Simulation summary

B2GP-PLYP-D3(BJ)//ωB97X-D3(BJ) run on the gas-phase dissociation TaCl3(NH2) → TaCl3 + NH2 (remark: not checked against measurements; a ground state's spin is unsure) finished: bond dissociation energy (BDE) at 0 K = 4.10 eV
ωB97M-V//ωB97X-D3(BJ) run on the gas-phase dissociation InH(OMe)2 → In(OMe)2 + H (remark: not checked against measurements) finished: bond dissociation energy (BDE) at 0 K = 2.92 eV
PBE0-D3(BJ)//ωB97X-D3(BJ) run on gas-phase dissociation FeCpH → FeCp + H (remark: not checked against measurements; a ground state's spin is unsure) finished: bond dissociation energy (BDE) at 0 K = 3.01 eV
B2GP-PLYP-D3(BJ)//ωB97X-D3(BJ) run on the gas-phase dissociation ZnEtI → ZnEt + I (remark: not checked against measurements) finished: bond dissociation energy (BDE) at 0 K = 3.41 eV
CCSD(T)//ωB97X-D3(BJ) run on gas-phase dissociation AcOMe → OAc + CH3, parent molecule: methyl acetate (remark: not checked against measurements) finished: bond dissociation energy (BDE) at 0 K = 3.73 eV
B2GP-PLYP-D3(BJ)//ωB97X-D3(BJ) run on gas-phase dissociation SiMe2(NEt2) → SiMe2 + NEt2 (remark: not checked against measurements) finished: bond dissociation energy (BDE) at 0 K = 2.94 eV
CCSD(T)//ωB97X-D3(BJ) run on gas-phase dissociation SiCpMe2 → SiCpMe + CH3 (remark: not checked against measurements) finished: bond dissociation energy (BDE) at 0 K = 2.14 eV
B2GP-PLYP-D3(BJ)//ωB97X-D3(BJ) run on the gas-phase dissociation Se(iPr)Cl → Se(iPr) + Cl (remark: not checked against measurements) finished: bond dissociation energy (BDE) at 0 K = 2.64 eV
ωB97M-V//ωB97X-D3(BJ) run on gas-phase MoCl₅(NH₂) fragmenting into MoCl₄(NH₂) and atomic chlorine (remark: not checked against measurements) finished: bond dissociation energy (BDE) at 0 K = 0.87 eV
PBE0-D3(BJ)//ωB97X-D3(BJ) run on dissociation of gaseous RuH(CO) into RuH and CO (remark: not checked against measurements) finished: bond dissociation energy (BDE) at 0 K = 2.27 eV
CCSD(T)//ωB97X-D3(BJ) run on gas-phase BCl(AsH₃) fragmenting into B(AsH₃) and atomic chlorine (remark: not checked against measurements; the neutral has a lower form) finished: bond dissociation energy (BDE) at 0 K = 5.03 eV
r2SCAN-D4//ωB97X-D3(BJ) run on gas-phase dissociation Ni(EtCp)H → NiH + EtCp (remark: not checked against measurements) finished: bond dissociation energy (BDE) at 0 K = 3.04 eV
ωB97M-V//ωB97X-D3(BJ) run on gas-phase dissociation PHMe2 → PHMe + CH3 (remark: not checked against measurements) finished: bond dissociation energy (BDE) at 0 K = 3.11 eV
PBE0-D3(BJ)//ωB97X-D3(BJ) run on gas-phase dissociation ZrMeF2 → ZrMeF + F (remark: not checked against measurements; a ground state's spin is unsure) finished: bond dissociation energy (BDE) at 0 K = 6.79 eV
B2GP-PLYP-D3(BJ)//ωB97X-D3(BJ) run on gas-phase dissociation InMe2Br → InMe2 + Br (remark: not checked against measurements) finished: bond dissociation energy (BDE) at 0 K = 3.81 eV
ωB97M-V//ωB97X-D3(BJ) run on gas-phase dissociation HfF4(OMe2) → HfF3(OMe2) + F (remark: not checked against measurements) finished: bond dissociation energy (BDE) at 0 K = 7.05 eV
ωB97M-V//ωB97X-D3(BJ) run on gas-phase HfCl₄(C₂H₄) fragmenting into HfCl₃(C₂H₄) and atomic chlorine (remark: not checked against measurements) finished: bond dissociation energy (BDE) at 0 K = 4.17 eV
r2SCAN-D4//ωB97X-D3(BJ) run on gas-phase PbCl₂ fragmenting into PbCl and atomic chlorine (remark: not checked against measurements) finished: bond dissociation energy (BDE) at 0 K = 3.45 eV
CCSD(T)//ωB97X-D3(BJ) run on dissociation of gaseous BCl₂(NH₂) into BCl₂ and NH₂ (remark: not checked against measurements) finished: bond dissociation energy (BDE) at 0 K = 5.75 eV
ωB97M-V//ωB97X-D3(BJ) run on gas-phase dissociation RuMe4 → RuMe3 + CH3 (remark: not checked against measurements) finished: bond dissociation energy (BDE) at 0 K = 2.56 eV
B2GP-PLYP-D3(BJ)//ωB97X-D3(BJ) run on the gas-phase dissociation GeMe3Cl → GeMe3 + Cl (remark: not checked against measurements) finished: bond dissociation energy (BDE) at 0 K = 4.47 eV
CCSD(T)//ωB97X-D3(BJ) run on dissociation of gaseous TaO(OH)₃ into TaO(OH)₂ and OH (remark: not checked against measurements) finished: bond dissociation energy (BDE) at 0 K = 5.49 eV
r2SCAN-D4//ωB97X-D3(BJ) run on gas-phase dissociation TiCp(NH2) → Ti(NH2) + Cp (remark: not checked against measurements) finished: bond dissociation energy (BDE) at 0 K = 4.24 eV
r2SCAN-D4//ωB97X-D3(BJ) run on the gas-phase dissociation Si(nPr)Cl2 → SiCl2 + nPr (remark: not checked against measurements) finished: bond dissociation energy (BDE) at 0 K = 1.99 eV